Computed values

When AlPSeZn [#160] (+0.8% biaxial strain parallel to (0001)) is calculated with DFT (PBEsol), the frequency of the lowest Γ-point optical mode (negative values denote imaginary frequencies) is 76.58 cm^-1.
We ran PET-OMat-S (machine-learned potential) on LaLu4AgS8 [R3m] and found that its C44 is 14.99 GPa, its Poisson's ratio (Voigt–Reuss–Hill average) is 0.359, its polycrystalline longitudinal sound velocity is 3.882 km s⁻¹, its polycrystalline transverse sound velocity is 1.818 km s⁻¹ and its elastic-constant Debye temperature TD is 206.7 K.
We ran SevenNet-l3i5 (machine-learned potential) on In2O6TiZn [#146] (-1.5% uniaxial deformation along [0001]) and found that its atomic volume is 12.3 Å^3/atom.
When rhombohedral KNbO3 [R3m] (+3% shear strain between [11-20] and [1-100]) is calculated with r²SCAN+D3(BJ)-ATM, the static relative permittivity is 45.1. Experiment gives unstrained KNbO3 (Amm2) a static permittivity of 700 (293 K, approximate value).
We ran r²SCAN+D3(BJ) on Rb2Se2Zn [#72] and found that its effective mass of electrons is 0.25 m_0.
When InLuN2 [#141] is calculated with DFT (PBEsol) (remark: without LO-TO splitting), the highest phonon wavenumber at q = 0 (without LO–TO splitting) is 499 cm^-1.
We ran DFT (r2SCAN) on HfVN2 [Pmmn] (remark: not the ground state; doubtful) and found that its density of states N(E) averaged over approximately EF ± 0.2 eV is 0.581 states/eV per atom.
When Br3CsIn [#225] is calculated with WC, the computed direct band gap is 1.136 eV.